[r²SCAN+D3(BJ)] HfMo3S6Te2 (P3m1, trigonal): density of states within about 0.4 eV of the Fermi level = 0.176 states/eV per atom, shear modulus (Hill average) = 30.26 GPa, Young's modulus (Hill average) = 75.72 GPa, elastic constant C11 = 172.4 GPa, elastic constant C12 = 53.82 GPa, elastic constant C13 = 10.80 GPa
[PBEsol] CdZn3SeTe3 (Pmm2): mean electron effective mass = 0.08 electron masses
[r²SCAN] Lu2YBiO6 (R3, rhombohedral): mean distance to the nearest neighbour = 2.210 Å, lattice constant a = 5.791 Å, mean distance from the Y site to its 3 nearest neighbours = 2.266 Å
[PET-MAD-S 1.6+D3(BJ) (machine-learned potential)] BiRhI6 (C2, monoclinic): formation energy = -0.68 eV per atom
[PBEsol] Al6P5As (C222), +2.4% uniaxial strain along [010]: volume = 21.1 Å³ per atom
[PBEsol+DMFT] W5MoN6 (P-62m): largest lasting moment of a d shell in the paramagnet = 0.120 μB, largest instantaneous moment of a d shell = 1.714 μB, mass enhancement of the quasiparticles = 1.032
[LAK] Be2Ge2P3Sb (C2, monoclinic): mean electron effective mass = 0.36 electron masses
[r²SCAN] Mo2Ge (P4/nmm, tetragonal): formation energy = 0.04 eV per atom
[HSE06] VNi (P2_1/m, monoclinic), ε_[010] = +1.6%, uniaxial: computed band gap = 0.00 eV
[LDA] Ba3SiSe3SO (Cm): energy of mixing from Ba3SiS4O and Ba3SiSe4O in the R3m structure = -4.076 meV/atom
[r²SCAN] half-Heusler TaCoSn: formation energy = -0.26 eV per atom
[MS-B86bl] Cd2HgMgSe4 (Pmm2, orthorhombic): mean electron effective mass = 0.09 electron masses
[r²SCAN+rVV10] HfTiIr6 (Fm-3m, cubic): formation energy = -0.82 eV per atom
[Tersoff (force field)] WZ GaAs, (11-20) in-plane biaxial strain of +3%: lowest optical phonon at the zone centre (negative if imaginary) = 90.10 cm⁻¹
[rSCAN] Sc6B2InSn (Fm-3m, cubic) (remark: doubtful: it includes the strain energy of another functional's geometry): energy of mixing from Sc3BSn and Sc3BIn in the Pm-3m structure = -7.099 meV/atom
[rVV10] GaBrI2 (C2/m, monoclinic), at 1.5 GPa: computed band gap = 1.74 eV